compound	symmetry	system	experiment	functional	remark	result
WSrO4	I41/a	on the lattice of BaWO4	unstrained WSrO4 (scheelite, I41/a): refractive index 1.8696 (at 546.1 nm, in the basal plane)	HSE06+BSE	-	binding energy of the lowest zero-momentum exciton 2.144 eV; lowest dipole-allowed exciton energy 4.387 eV; n(589 nm) with excitonic effects 1.883
ZnMg5Te6	P31m	-	-	PBEsol	doubtful	average κL at room temperature 6.165 W/(m K); lattice thermal conductivity perpendicular to the c axis at room temperature 5.940 W/(m K); phonon thermal conductivity along the c-axis at room temperature 6.616 W/(m K); mean κ_lat of the monoisotopic crystal at room temperature 6.312 W/(m K)
NiPtZr4	P4/mmm	-	-	r²SCAN+rVV10	-	cell volume per atom 19.1 Å³ per atom
stannite-type SnMgCu2Se4	-	-	-	PET-OMAD-S+D3(BJ) (machine-learned potential)	-	average κL at room temperature 2.993 W/(m K); lattice thermal conductivity perpendicular to the c axis at room temperature 3.271 W/(m K); phonon thermal conductivity along the c-axis at room temperature 2.438 W/(m K); mean κ_lat of the monoisotopic crystal at room temperature 3.025 W/(m K)
AlV2C MAX phase	P63/mmc	+4.5% uniaxial strain along [1-100]	-	HSE06	-	frequency of the lowest Γ-point optical mode (negative values denote imaginary frequencies) 113.8 cm⁻¹
TiNbS3Se	Cm	-	-	optB86b-vdW	-	N(E) within ~0.2 eV of EF 0.471 states/eV per atom
MoWGeSi3	P4/mmm	-	-	PBEsol	-	heat of formation -0.42 eV/atom
YLuTaAsO8	I-4m2	-	-	PET-OMAD-S (machine-learned potential)	-	compression modulus 118 GPa
GaRuSr2	R3m	-0.75% biaxial strain in the (0001) plane	-	PBEsol	-	N(E) within ~0.2 eV of EF 0.823 states/eV per atom; mean Fermi velocity ⟨vF⟩ 3.555 10⁵ m/s; strain energy 1.250 meV atom⁻¹; average in-plane stress (tensile positive) -0.869 GPa
BaMgCdGe2	F222	-	-	WC	-	N(E) within ~0.4 eV of EF 0.362 states/eV per atom
Rb2PdS2	Immm	-	-	r2SCAN	-	frequency of the lowest Γ-point optical mode (negative values denote imaginary frequencies) 58.40 cm⁻¹; average ε∞ 5.093; directionally averaged long-wavelength refractive index 2.257
CuTaTi	P4/nmm	-	-	rVV10	-	cell volume per atom 15.9 Å³ per atom
KAuSe	Cmcm	-	-	PBEsol	-	theoretical minimum direct band gap 2.029 eV
ZrSrSO6	P312	-	-	MACE-MPA-0 (machine-learned potential)	-	arithmetic mean of the Voigt and Reuss shear moduli 43.42 GPa; E_VRH 113.2 GPa; single-crystal elastic constant C11 199.8 GPa; single-crystal elastic constant C12 100.8 GPa; single-crystal elastic constant C13 42.28 GPa; single-crystal elastic constant C33 134.3 GPa
GaZnY	P63mc	-	-	LDA (VWN)+SOC	-	N(E) within ~0.2 eV of EF 0.174 states/eV per atom
Al3InN2As2	P3m1	+1% biaxial strain in the (11-20) plane	-	PBEsol	doubtful	electron-phonon resistivity at 300 K 58.3 μΩ cm
InNaSTe	Cc	-	-	MACE-MPA-0 (machine-learned potential)	without LO-TO splitting	highest-frequency Γ mode without LO–TO splitting 302 cm⁻¹
CdCuOS	P4/nmm	+1.5% biaxial strain in the (100) plane	-	HSE06	-	N(E) within ~0.2 eV of EF 0.160 states/eV per atom; strain energy 1.838 meV atom⁻¹; average in-plane stress (tensile positive) 1.130 GPa
InRhHf4	P4/mmm	+2.4% biaxial strain in the (001) plane	-	r2SCAN	-	lattice strain Δd/d0 of the (001) planes -4.013 %
Sc3Se2S2	C2/m	+2% biaxial strain in the (001) plane	-	PBEsol	-	cell volume per atom 21.0 Å³ per atom
ZnTaSi2	P4/mmm	-	-	rev-vdW-DF2	doubtful	mean Fermi velocity ⟨vF⟩ 5.430 10⁵ m/s
TaAsSe	Pbcm	-	-	TM	-	heat of formation -0.45 eV/atom
Ru2LaSiAs	I4mm	at 2 GPa	-	HISS+SOC	-	N(E) within ~0.2 eV of EF 0.304 states/eV per atom
Ti6AlIn2N3	C2/m	-	-	LDA	-	theoretical VBM–CBM gap 0.00 eV